Computed values

formula	space group	theory	remark	mixing enthalpy with respect to I4/mcm SrZrO$_3$ and I4/mcm SrHfO$_3$ [meV/atom]
Hf1 O6 Sr2 Zr1	I4/m, tetragonal	r²SCAN	doubtful: the cell and its end members may not have kept one structure	0.031